First-principles data

Au2HgSiS3Se (space group Cm, monoclinic) by PBEsol (remark: without LO-TO splitting) → highest zone-center phonon frequency 494 cm-1
BePb3S4 (space group P-43m, cubic), lattice parameters set to BeCd3S4 values by PBEsol → density of states within about 0.2 eV of the Fermi level 0.370 states/eV per atom
NaCuI6 (space group P-1, triclinic) by HSE06 → elastic Debye temperature 81.45 K
β-tungstia (space group Pbcn, orthorhombic), uniaxial strain ∥ [001]: +3.6%, transverse dimensions constant by PBEsol (remark: doubtful: the cell isn't fully relaxed) → mean electron effective mass 0.35 m_e; vs observed: unstrained WO3 (P21/c): electron mass = 0.9 m_e (298 K, approximate value)